formula	symmetry	system	functional	remark	result
Sc3GeS2	Immm	-	r²SCAN	-	DOS near EF (about ±0.2 eV) 0.299 states/eV per atom
BaMnFeP2	I-4m2	-	r²SCAN	-	DOS near EF (about ±0.2 eV) 0.607 states/eV per atom; DOS spin polarization near EF 11.92 %; largest atomic spin magnetic moment 3.222 μB
CaLa2Te3	-	(10-10) film, about 12 Å thick ({211} on the underlying cubic axes), with Lu for the outermost La	HSE06	-	DOS near EF (about ±0.2 eV) 0.523 states/eV per atom
Sc4RhNi2	R-3m	-	vdW-DF-cx	-	DOS near EF (about ±0.2 eV) 0.624 states/eV per atom
V5Ge(0 1 0) slab	Cmmm	18.4 Å film	r2SCAN-L	-	DOS near EF (about ±0.2 eV) 1.026 states/eV per atom
YRhGa(0 1 0) slab	Pnma	4.3 Å film	LDA	doubtful	DOS near EF (about ±0.2 eV) 0.848 states/eV per atom
Li2CdSb	-	(110) film, about 7 Å thick, with Tl for the outermost Cd	WC	-	DOS near EF (about ±0.2 eV) 0.120 states/eV per atom
MgPdGa(10-10) slab	P-62m	14.9 Å film	SOGGA	-	DOS near EF (about ±0.2 eV) 0.363 states/eV per atom
Hf3ZrRh2	P4/mmm	(110) surface, 9.2 Å film	r2SCAN+D3(BJ)+SOC	-	DOS near EF (about ±0.2 eV) 0.716 states/eV per atom
Sc4HfPd5(1 1 0) slab	P4/mmm	9.2 Å film	PBEsol	doubtful	DOS near EF (about ±0.2 eV) 0.749 states/eV per atom
BaZn2Sb2(1 0 0) slab	P4/nmm	7.6 Å film	LDA	-	DOS near EF (about ±0.2 eV) 0.469 states/eV per atom
La2Cr2CSi2	I4/mmm	(100) surface, 7.9 Å film	r²SCAN	-	DOS near EF (about ±0.2 eV) 0.544 states/eV per atom; DOS spin polarization near EF -9.32 %; largest atomic spin magnetic moment 2.131 μB
Sn2Se3	R-3c	-	rMGGAC	doubtful: the run may have ended in a false, metastable or unconverged electronic or spin state	DOS near EF (about ±0.2 eV) 0.508 states/eV per atom
Y6MnAs2(10-10) slab	P-62m	6.7 Å film	HSE06	-	DOS near EF (about ±0.2 eV) 0.443 states/eV per atom; largest atomic spin magnetic moment 4.246 μB
BaPt4Al4	I4/m	-	r2SCAN+SOC	-	DOS near EF (about ±0.2 eV) 0.327 states/eV per atom
Y3Cu4Si2	C2/m	-	LDA	-	DOS near EF (about ±0.2 eV) 0.420 states/eV per atom
Mg3La4Ge	P4/mmm	-	r²SCAN	-	DOS near EF (about ±0.2 eV) 0.939 states/eV per atom
MoCo3Ni4(1 0 0) slab	I4/mmm	6.9 Å film	HISS	-	DOS near EF (about ±0.2 eV) 0.192 states/eV per atom; DOS spin polarization near EF 48.86 %; largest atomic spin magnetic moment 2.310 μB
La2IrPd(1 1 0) slab	Fm-3m	7.6 Å film	rev-vdW-DF2	doubtful	DOS near EF (about ±0.2 eV) 0.631 states/eV per atom
Ti2As(0 0 1) slab	I4/mmm	21.1 Å film	BEEF-vdW	-	DOS near EF (about ±0.2 eV) 0.940 states/eV per atom
InGeTe3	P2_1/m	-	r²SCAN	-	DOS near EF (about ±0.2 eV) 0.348 states/eV per atom
NbCu2(11-20) slab	P6/mmm	10.6 Å film	r2SCAN+D3(BJ)-ATM	-	DOS near EF (about ±0.2 eV) 0.732 states/eV per atom
AgSbSe3(1 0 0) slab	C2/m	6.8 Å film	MS1	-	DOS near EF (about ±0.2 eV) 0.360 states/eV per atom
Ti3Fe2Ga	P4/mmm	-	mBEEF	-	DOS near EF (about ±0.2 eV) 0.450 states/eV per atom